Computed values

With vdW-DF3-opt1, we obtain for the ordered Ga0.2Al0.8As0.2Sb0.8(010) surface (Imm2) (slab thickness = 10.7 Å) (remark: doubtful: it includes the strain energy of another functional's geometry) a surface energy per unit area of 0.73 J m⁻².
Calculations on the YAu8Al2(110) surface (C2/m) (slab thickness = 12.1 Å) with r2SCAN meta-GGA yield a surface energy per unit area of 1.09 J m⁻².
With DFT (PBEsol), we obtain for the MgSc2Se(11-20) surface (R-3m) (slab thickness = 9.0 Å) a surface energy per unit area of 1.04 J m⁻².
Calculations on the CuBiO3(001) surface (P21/c) (slab thickness = 4.2 Å) with r2SCAN meta-GGA yield a surface energy per unit area of 0.38 J m⁻².
Calculations on the Ga2PBi(110) surface (I-42d) (slab thickness = 8.3 Å) with DFT (PBEsol) yield a surface energy per unit area of 0.56 J m⁻².
With DFT-LDA, we obtain for the Ag4CuIn(110) surface (P4/mmm) (slab thickness = 8.4 Å) (remark: doubtful: it includes the strain energy of another functional's geometry) a surface energy per unit area of 1.15 J m⁻².
Calculations on the Ru3GeSi2(110) surface (P4/mmm) (slab thickness = 4.2 Å) with DFT-LDA (remark: doubtful: it includes the strain energy of another functional's geometry) yield a surface energy per unit area of 2.08 J m⁻².
Calculations on the K2HfH6(10-10) surface (P-62m) (slab thickness = 16.3 Å) with PET-OMAD-S (machine-learned potential) yield a surface energy per unit area of 0.43 J m⁻².
With EAM (force field), we obtain for the CoPtPdNi(100) surface (I-4m2) (slab thickness = 3.8 Å) a surface energy per unit area of 2.15 J m⁻².
Calculations on the ordered SrZnGe0.5Sn0.5(11-20) surface (P-6m2) (slab thickness = 8.9 Å) with DFT-LDA (remark: doubtful: it includes the strain energy of another functional's geometry) yield a surface energy per unit area of 0.93 J m⁻².
With MS1, we obtain for the La2AuP2O(110) surface (C2/m) (slab thickness = 4.0 Å) (remark: doubtful: it includes the strain energy of another functional's geometry) a surface energy per unit area of 0.79 J m⁻².
Calculations on the (110) surface of GaSn2Bi (I-42d) (4.5 Å film) with DFT (PBEsol) yield a surface energy per unit area of 0.42 J m⁻².
With rev-vdW-DF2, we obtain for the (100) surface of Ga2SbS4 (I4/m) (7.2 Å film) (remark: doubtful: it includes the strain energy of another functional's geometry) a surface energy per unit area of 0.30 J m⁻².
With vdW-DF2, we obtain for the (001) surface of BaAg4As2 (P42/mnm) (6.4 Å film) (remark: doubtful: it includes the strain energy of another functional's geometry) a surface energy per unit area of 0.65 J m⁻².
Calculations on the (110) surface of Ca2Ni3O8 (C2/m) (15.0 Å film) with PET-OMat-S (machine-learned potential) yield a surface energy per unit area of 0.75 J m⁻².
Calculations on the Be3N2(10-10) surface (P63/mmc) (slab thickness = 4.9 Å) with r2SCAN meta-GGA yield a surface energy per unit area of 1.77 J m⁻².